DFT results

We ran HSE03 on an ultrathin sheet of Ga$_2$SeS (+1% in-plane biaxial strain) (remark: doubtful) and found that its electron affinity is 3.68 eV.
We ran PET-OMAD-S (machine-learned potential) on Pb$_4$C$_3$Ge (Amm2, No. 38) and found that its shear modulus (Hill average) is 29.98 GPa, its Young's modulus (Hill average) is 78.48 GPa, its Poisson's ratio (Hill average) is 0.309, its longitudinal speed of sound in a polycrystal is 3.451 km/s, its transverse speed of sound in a polycrystal is 1.816 km/s and its elastic Debye temperature is 217.7 K.
When Pd$_3$In$_2$Bi$_2$ (C2/m, No. 12) is calculated with SevenNet-0 (machine-learned potential) (remark: without LO-TO splitting), the top optical phonon is 159 cm⁻¹.
When CoPt$_2$Ni (Pmmm, No. 47) (ε$_{biax}$ = -1.5% in the (001) plane) is calculated with AM05, the net moment is 0.76 μB per atom.
When ScMn$_6$Sn$_6$ (P6/mmm, No. 191) is calculated with DFT-PBE, the energy of formation is -0.11 eV per atom.
When CaAl$_2$PbO$_6$ (P4/mmm, No. 123) (1.5 GPa) is calculated with LAK, the density of states within about 0.2 eV of the Fermi level is 0.537 states/eV per atom.
When HfSnO$_4$ (Cmmm, No. 65) (+2.4% biaxial strain in (001), no Poisson relaxation) is calculated with DFT-PBE, the energy relative to the unstrained cell is 16.68 meV/atom and the mean in-plane stress, positive in tension is 8.456 GPa.
When rock salt SnSe (-1.5% uniaxial deformation along [001]) is calculated with hybrid DFT (HSE06), the calculated smallest direct gap is 0.215 eV. Experimentally, unstrained SnSe (Pnma) has a smallest direct gap of 1.3 eV (bulk).
We ran optB88-vdW on CoNbMo2O10 (P4mm) and found that its largest spin moment on one atom is 2.710 μB.
We ran DFT-PBEsol on Mg$_6$S$_4$TeSe (P3, No. 143) (ε$_{biax}$ = -3.6% in the (0001) plane) and found that its lattice constant a is 6.919 Å, its lattice constant c is 6.865 Å, its density is 2.804 g/cm³, its mean distance to the nearest neighbour is 2.453 Å, its shortest distance from Te to its first shell of neighbours is 2.704 Å and its longest distance from Te to its first shell of neighbours is 2.775 Å.
When BiNiTiO$_5$ (P$\bar{1}$, No. 2) is calculated with PBE+U, the largest spin moment on one atom is 1.370 μB.
We ran DFT-PBEsol on Sr$_2$RuNbO$_6$ (C2/m, No. 12) (+2% uniaxial deformation along [010]) and found that its lattice constant a is 9.634 Å, its lattice constant b is 5.690 Å, its lattice constant c is 5.559 Å, its density is 6.203 g/cm³, its mean distance to the nearest neighbour is 2.101 Å and its shortest distance from Nb to its first shell of neighbours is 1.969 Å.
When MoSn$_3$S$_8$ (R$\bar{3}$m, No. 166) is calculated with DFT-PBEsol (remark: doubtful: it includes the strain energy of another functional's geometry), the energy of formation is -0.41 eV per atom.
We ran DFT (r2SCAN) on Ga$_4$Sn$_3$Ge (I$\bar{4}$2m, No. 121) (remark: doubtful) and found that its density of states within about 0.2 eV of the Fermi level is 0.395 states/eV per atom.
When KRuO$_4$ (I4$_1$/a, No. 88) (ε$_{biax}$ = +4.5% in the (110) plane) is calculated with DFT-PBEsol, the lattice constant c is 13.14 Å, the density is 3.217 g/cm³, the mean distance to the nearest neighbour is 1.902 Å, the shortest distance from Ru to its first shell of neighbours is 1.730 Å, the longest distance from Ru to its first shell of neighbours is 1.730 Å and the strain normal to the (110) plane is -3.104 %. In experiments on unstrained KRuO4 (I41/a), the density is 3.32 g/cm³. In experiments on unstrained KRuO4 (scheelite type, I41/a), a = 5.609, c = 12.991 Å (X-ray diffraction).
When C15 CaPd$_2$ is calculated with SCAN, the volume is 18.5 Å³ per atom.